Simulation summary

monoclinic C₇H₄I₂O (space group P2₁, #4)
functional: HSE06+D3
density ρ: 2.737 g/cc
mean nearest-neighbour distance: 1.304 Å
cell parameter a: 4.233 Å
cell parameter along the b axis: 15.34 Å
unit-cell parameter c: 6.691 Å
conventional unit cell angle β: 89.34 deg

Ge3Sn3S4Se2 (space group C2/m)
functional: DFT-PBEsol
density ρ: 5.380 g/cc
mean nearest-neighbour distance: 2.738 Å
cell parameter a: 17.37 Å
cell parameter along the b axis: 3.958 Å
unit-cell parameter c: 7.959 Å
conventional unit cell angle β: 104.0 deg

rhombohedral Cs₂InBiI₆ (cesium indium bismuth iodide) (space group R3̄, #148)
functional: hybrid DFT (HSE06)
density ρ: 4.462 g/cc
mean nearest-neighbour distance: 3.285 Å
cell parameter a: 9.031 Å
unit-cell parameter c: 21.36 Å
⟨dNN⟩ (Cs site, 6-fold coordination): 4.148 Å

hexagonal NiSe (space group P63/mmc)
functional: DFT-PBEsol
density ρ: 7.750 g/cc
mean nearest-neighbour distance: 2.465 Å
cell parameter a: 3.651 Å
unit-cell parameter c: 5.109 Å
⟨dNN⟩ (Ni site, 6-fold coordination): 2.465 Å
experiment: density 7.2 g/cm³ (hexagonal, 298 K), a = 3.67, c = 5.34 Å (NiAs type (β), X-ray powder diffraction)

orthorhombic TlAlO₂ (thallium aluminum oxide) (space group Ima2, #46)
functional: hybrid DFT (HSE06)
density ρ: 7.253 g/cc
mean nearest-neighbour distance: 2.000 Å
cell parameter a: 5.665 Å
cell parameter along the b axis: 7.868 Å
unit-cell parameter c: 5.411 Å
⟨dNN⟩ (Al site, 4-fold coordination): 1.765 Å

Co5Al6 (space group Immm)
functional: DFT (r2SCAN)
density ρ: 5.682 g/cc
mean nearest-neighbour distance: 2.425 Å
cell parameter a: 4.002 Å
cell parameter along the b axis: 5.564 Å
unit-cell parameter c: 11.98 Å
average Co-site bond length (first coordination sphere): 2.577 Å

rock-salt CsCl
functional: DFT-PBEsol
density ρ: 3.405 g/cc
mean nearest-neighbour distance: 3.450 Å
cell parameter a: 6.899 Å
⟨dNN⟩ (Cs site, 6-fold coordination): 3.450 Å
experiment: density 3.23 g/cm³ (halite type, high-temperature phase), a = 6.94 Å (β, NaCl type)

tetragonal Fe₂PdB₂ (iron palladium boride) (space group P4/mbm, #127)
functional: DFT-PBEsol
density ρ: 8.543 g/cc
mean nearest-neighbour distance: 2.035 Å
cell parameter a: 5.608 Å
unit-cell parameter c: 2.964 Å
⟨dNN⟩ (Pd site, 4-fold coordination): 2.257 Å